Co₂FeSc₃ (P4/mmm) by r2SCAN meta-GGA -> electric field gradient V_zz at Fe -3.77 ×10²¹ V/m², iron electric field gradient (EFG) asymmetry parameter 0.00, electric field gradient V_zz at Co 0.84 ×10²¹ V/m², cobalt electric field gradient (EFG) asymmetry parameter 0.00, magnitude of C_Q(Co) 8.50 MHz, Co NQR frequency ν_NQR (highest line) 1.82 MHz